compound, symmetry, case, lab value, functional, remark, formation energy [eV/atom]
Ge2Sb2Te5, "Cm, #8", -, "Ge2Sb2Te5 (layered tetradymite-like, P-3m1): formation enthalpy -96.16 kJ/mol, or -0.1107 eV/atom (298 K, silver-saturated, extrapolated from 455-505 K, EMF of galvanic cells)", PBEsol, -, -0.1
PtSnS4, -, two-dimensional crystal, -, PBE, doubtful: it includes the strain energy of another functional's geometry, -0.4